Computed values

compound	space group	system	functional	remark	result	measured
HfTiCN	I4_1md, #109	-	PET-MAD-S 1.6 (machine-learned potential)	without LO-TO splitting	ω_max(Γ) 644 cm-1	-
PdAuIn	Imma, #74	with the lattice vectors of NiAuIn	r²SCAN	-	lowest optical phonon frequency at Γ (imaginary shown as negative) -30.87 cm-1	-
Mg6CuZn	I4/mmm, #139	-	mBEEF	-	average volume per atom 19.4 A^3/atom	-
ordered Mg0.5Hg0.5S	Pmc2_1, #26	-	AM05	doubtful	average ε_∞ 6.086; static refractive index n(0) averaged over directions 2.467	-
Ba2MgS2Cl2	I4/mmm, #139	-	r²SCAN	-	hole effective mass (harmonic mean over directions) 0.804 m_0	-
zircon-type ZrSiO4	-	biaxial ε_∥ = -1%, (110) plane	r²SCAN	-	calculated E_gap 5.25 eV	unstrained ZrSiO4 (body-centred tetragonal, I41/amd): band gap = 6.5 eV (approximate)
K2NaLiS2	P-4m2, #115	-	PBEsol	-	lattice parameter along the a axis 4.420 Å; unit-cell parameter c 7.148 Å; theoretical density 2.049 g/cm³; mean distance to the closest neighbouring atom 2.834 Å	-
TbSBr	Pmmn, #59	-	r2SCAN+D3(BJ)	not the ground state	average volume per atom 29.3 A^3/atom	-
Co2GaGe	Fm-3m, #225	-	optB88-vdW	-	lowest optical phonon frequency at Γ (imaginary shown as negative) 172.9 cm-1	-
Mg2ZnO3	I4/mmm, #139	+1.6% axial strain along [001] at fixed cross-section	rigid-ion Morse (force field)	-	strain energy 2.105 meV per atom; uniaxial tensile stress (negative in compression) 4.328 GPa	-
MgZnO2	Cmmm	-	PBEsol	-	average volume per atom 12.4 A^3/atom	-
Y4Au3Zn	P4/mmm, #123	-	r²SCAN	-	formation energy from the elements -0.81 eV/atom	-